| formula | space group | case | experiment | method | remark | heat of formation [eV atom⁻¹] |
|---|---|---|---|---|---|---|
| hexagonal NiFe | P-6m2, hexagonal | - | - | DFT-PBE | doubtful: it includes the strain energy of another functional's geometry | 0.02 |
| tetragonal RuCo3Al4 | P4/mmm, tetragonal | - | - | DFT-PBE | doubtful: it includes the strain energy of another functional's geometry | -0.54 |
| hexagonal dinickel phosphide | - | - | formation enthalpy = -44 kcal/mol (298 K) | MACE-MPA-0 (machine-learned potential) | - | -0.49 |
| tetragonal NiCuAlIn | I4/mmm, tetragonal | - | - | DFT-PBEsol | doubtful: it includes the strain energy of another functional's geometry | -0.18 |
| monoclinic Pb3ZrTiSnO9 | Pm, monoclinic | - | - | LAK | doubtful: it includes the strain energy of another functional's geometry | -2.43 |
| rhombohedral Al8P6SbAs | R3m, rhombohedral | - | - | DFT-PBEsol | - | -0.44 |
| triclinic P2S3 (diphosphorus trisulfide) | P-1, triclinic | ultrathin sheet, 1L | - | DFT (LDA) | doubtful: it includes the strain energy of another functional's geometry | -0.16 |
| Cs2MgZnF6 | Fm-3m | - | - | DFT-r2SCAN | doubtful: it includes the strain energy of another functional's geometry | -3.09 |